CaNiAl5 (space group P4/mmm) was studied in DFT-r2SCAN, where its bandwidth of hyperbolic dispersion equals 0.00 eV and its mean ε2 over 800–2500 nm (interband only, no Drude term) equals 25.
cubic perovskite sodium tantalate was studied in r2SCAN shifted to the HSE06 gap, where its optical absorption edge at 10 μm⁻¹ (direct transitions only) equals 4.69 eV, its 589 nm absorption coefficient due to k-conserving transitions equals 0.00 per μm and its photovoltaic efficiency limit of a 0.5 μm film from direct optical transitions equals 0.0 %.